DFT results

## alpha-quartz SiO2 in P3221, V_Si defect, μ_tot(q = -2) = 0 μB, μ_tot(q = -3) = 1 μB
r2SCAN results
remark: a lower electronic state was found; an unsure charge correction; one vibration describes it poorly; such values missed their lab check
Huang Rhys factor (charge -2, from the geometry of charge -3): 54
effective phonon energy (charge -2, along the -2/-3 configuration coordinate): 36 meV
effective phonon energy (charge -3, along the -2/-3 configuration coordinate): 18 meV

## second transition state in the aqueous cleavage of the Si-O bond of Si(OSiH3)2(OH)-OSiH3 (a cluster model of SiO2) by H2O2 (keeping its O-O bond), 3 further explicit waters, etchant at 1 mol/L, associative path; at this point: H transfer
ωB97M-V/SMD//B3LYP-D4 results
Si-O Wiberg bond order (bond to the leaving group): 0.43
intrinsic atomic orbital charge on the central Si: 1.85 e
intrinsic atomic orbital charge on the leaving O: -0.91 e